DFT results

- [Ba(C$_2$O$_4$)(H$_2$O)$_8$] dissolved in water, tricapped trigonal prismatic, singlet, ligand bound by 1 carboxyl O; ligand, in any protonation state: oxalate: ωB97M-V/SMD//B3LYP-D4 with no outer waters IAO partial charge of Ba 1.82 e, intrinsic atomic orbital charge on the oxalate ligand -1.77 e, mean IAO fragment charge per aquo ligand -0.01 e, highest IAO charge on any H atom 0.422 e